DFT results

compound  symmetry  system  method  longitudinal modulus C_L as entered in AMSET [GPa]
trigonal AlGaAcH  No. 156  temperature: 300, bands: hse06, carriers: holes, doping: 19  strained cells' stresses (r²SCAN)  143